DFT results

Compound; Symmetry; System; experiment; Method; Remark; Result
In₄PAs₃; P3m1; neutral As-on-P antisite defect, supercell size: 32 atoms, reference: pure elements; -; PBE; -; formation enthalpy -0.05 eV
AuPdZn₂; Fm-3m; -; -; r2SCAN; -; "mean density of states in a window of roughly ±0.2 eV centred on EF 0.292 states/eV per atom; average Fermi velocity 12.11 10⁵ m/s"
In₂SeS; R3m; ultrathin sheet, layer count 2; -; HSE06@PBE; -; calculated band-gap energy 1.85 eV
NaMoO2; R-3m; (11-20) surface, 5.7 Å film; -; PBE; -; electron affinity χ 1.89 eV
AlB3N4; -; sheet; -; PBEsol; -; electron affinity χ 1.27 eV
nickel(II) metaphosphate; P-31m; (11-20) face, 6.7 Å thick layer; -; LDA+U; "not the ground state; doubtful: it includes the strain energy of another functional's geometry"; specific surface energy 2.13 J/m²
Co6PdPtSi8; R3; -; -; SevenNet-0 (machine-learned potential); -; "arithmetic mean of the Voigt and Reuss shear moduli 61.50 GPa; E_Hill 167.1 GPa; c11 272.8 GPa; c12 157.3 GPa; c13 157.8 GPa; c33 284.1 GPa"
BaLaGaO₄; I4mm; neutral O vacancy defect (next to 1 Ga), supercell size: 35 atoms, reference: pure elements; -; PBE; -; formation enthalpy 4.52 eV
Cd₂HgS₃; P3m1; -; -; Stillinger-Weber (force field); -; "arithmetic mean of the Voigt and Reuss shear moduli 34.89 GPa; E_Hill 88.46 GPa; c11 113.5 GPa; c12 39.51 GPa; c13 36.88 GPa; c33 117.8 GPa"
Zn₄SnSiGe₂N₈; P1; -; -; PBEsol; -; formation enthalpy -0.40 eV atom⁻¹
RuGeS; Pmn21; -; -; PBE0@PBE; -; calculated Eg^dir 2.227 eV
MgZn₂S₂Se; P3m1; P-for-Se substitution, +1.5% biaxial strain in the (0001) plane (indexed on the ordered cell), 1 in 4; -; PW91; doubtful: the moment doesn't fit the electron count, so bands are partly filled on this k-mesh; "total spin moment per cell 0.549 Bohr magnetons; maximum atom-resolved spin moment 0.097 Bohr magnetons"
Pb₇S₆Se; C2/m; (110) face, 8.3 Å thick layer; -; r2SCAN+rVV10; -; specific surface energy 0.52 J/m²
Sn2GeSi5; R3m; neutral Sn vacancy (site 1 of 2), 32-atom cell, from the pure elements; -; PBEsol; -; formation enthalpy 1.47 eV
Ni2GaSb; Pmn21; -; -; PBEsol; -; cell volume per atom 14.7 Å³/atom
Al₈P₃As₂Sb₃; Pm; -; -; r2SCAN; -; "density ρ 3.529 g/cm^3; nearest-neighbor distance averaged over all atoms 2.441 angstrom; a 7.076 angstrom; b-axis length 8.188 angstrom; length of lattice vector c 7.091 angstrom; conventional unit cell angle β 109.3 degrees"
nickelous oxide; Fm-3m; (001) face, 4.1 Å thick layer; -; r2SCAN; "not the ground state; doubtful: it includes the strain energy of another functional's geometry"; specific surface energy 0.69 J/m²
ZrNbC2; R-3m; neutral Nb vacancy, 28-atom cell; -; PBEsol; -; mean density of states in a window of roughly ±0.4 eV centred on EF 0.280 states/eV per atom
Cd₃Hg₃S₂Se₄; P3m1; Br-for-Se substitution (site 2 of 4), 1 of 12 replaced; -; r2SCAN; doubtful: two programs disagree under PBEsol; length of lattice vector c 21.21 angstrom
SbAsI6; R3; -; -; PBE0@PBE; -; calculated Eg^dir 3.315 eV
iron thiophosphate; -; ultrathin sheet; -; HSEsol; -; electron affinity χ 4.07 eV
CdMgAl₄O₈; F-43m; -; -; LDA; -; formation enthalpy -3.11 eV atom⁻¹
Mo₂SeTe₃; P3m1; Br-for-Te substitution (site 1 of 3), 1 of 12 replaced; -; rev-vdW-DF2; -; substitution energy 0.36 eV
4H-ZnS; P63mc; (11-20) surface, 5.7 Å film; bulk ZnS (4H, P63mc): band gap = 3.85 eV; HSE06@PBE; -; calculated Eg^dir 3.883 eV